PBEsol run on ordered Mg₀.₂₅Cd₀.₅Hg₀.₂₅Te (P2/m) finished: electronic DOS in a window of about ±0.2 eV centered on the Fermi energy = 0.402 states/eV per atom